Formula & Case & Theory & Remark & Result \\
\hline
In-Zn-O in the amorphous phase (In:Zn at. ratio 1:1) & O atom (bonded to 1 In and 2 Zn; 2.63 Å from the defect) at an O vacancy holding one H (charge -1; as H on metal; the missing O was bonded to 2 In and 1 Zn; nearest metals In at 1.6 Å, In at 1.8 Å, Zn at 2.3 Å, In at 3.2 Å and In at 3.3 Å) & LAK on r²SCAN geometries & such values missed their lab check; a learned potential made the glass; the structure isn't a minimum in HSE06; it may ionize in a larger cell; metals trap two of the electrons, and in HSE06 such forms are almost never as stable as charge +1 & quadrupole coupling C_Q of ¹⁷O 3.43 MHz \\
a-InGaZnO$_4$ (low density, 4.75 g/cc) & O atom (bonded to 3 In and 1 Zn; 3.34 Å from the defect) at an O vacancy (charge +2; the missing O was bonded to 1 In, 1 Ga and 1 Zn; nearest metals Zn at 2.3 Å, In at 3.3 Å, Ga at 3.3 Å and In at 3.6 Å) & HSE06 on r²SCAN geometries & such values missed their lab check; a learned potential made the glass & quadrupole coupling C_Q of ¹⁷O 2.96 MHz \\
amorphous In-Ga oxide (In:Ga = 3:1) & O atom (bonded to 2 In and 2 Ga; 3.65 Å from the defect) at an O vacancy (charge 0; the missing O was bonded to 2 In and 1 Ga; nearest metals Ga at 1.6 Å, In at 2.0 Å, In at 2.2 Å, Ga at 3.0 Å and In at 3.5 Å) & LAK on r²SCAN geometries & such values missed their lab check; a learned potential made the glass & quadrupole coupling C_Q of ¹⁷O 1.78 MHz \\
amorphous In$_2$O$_3$ & O atom (bonded to 3 In at 2.07 to 2.14 Å), defect-free, quenched sample 1 & HSE06 on r²SCAN geometries & such values missed their lab check; a learned potential made the glass & quadrupole coupling C_Q of ¹⁷O -4.30 MHz \\
a-In–Ga–Zn–O with cation ratio In:Ga:Zn = 3:1:2 & O atom (bonded to 3 In and 1 Ga; 2.75 Å from the defect) at an O vacancy (charge 0; the missing O was bonded to 3 In; nearest metals In at 1.8 Å, In at 1.8 Å, In at 2.1 Å, Ga at 3.6 Å and Zn at 3.7 Å) & HSE06 on r²SCAN geometries & such values missed their lab check; a learned potential made the glass & quadrupole coupling C_Q of ¹⁷O -2.92 MHz \\
a-In–Ga–Zn–O with cation ratio In:Ga:Zn = 1:3:2 & O atom (bonded to 3 Ga at 1.86 to 2.05 Å), defect-free, quenched sample 5 & DFT (r2SCAN) & such values missed their lab check; a learned potential made the glass; the sign means little, as η is near 1 & quadrupole coupling C_Q of ¹⁷O 4.56 MHz; field-gradient asymmetry η 0.95 \\
a-In–Ga–Zn–O with cation ratio In:Ga:Zn = 1:1:4 & O atom (bonded to 2 In, 1 Ga and 1 Zn; 3.99 Å from the defect) at an O vacancy holding one H (charge +1; as H on metal; the missing O was bonded to 1 In and 3 Zn; nearest metals Zn at 1.9 Å, Zn at 1.9 Å, Zn at 1.9 Å, In at 2.4 Å and Zn at 3.4 Å) & DFT (r2SCAN) & such values missed their lab check; a learned potential made the glass & quadrupole coupling C_Q of ¹⁷O 1.78 MHz; field-gradient asymmetry η 0.48 \\
a-In–Ga–Zn–O with cation ratio In:Ga:Zn = 10:1:1 & O atom (bonded to 4 In; 3.27 Å from the defect) at an O vacancy holding one H (charge +1; as H on metal; the missing O was bonded to 3 In; nearest metals In at 2.1 Å, In at 2.2 Å, In at 2.3 Å, In at 3.5 Å and In at 3.8 Å) & DFT (r2SCAN) & such values missed their lab check; a learned potential made the glass & quadrupole coupling C_Q of ¹⁷O 3.17 MHz; field-gradient asymmetry η 0.28 \\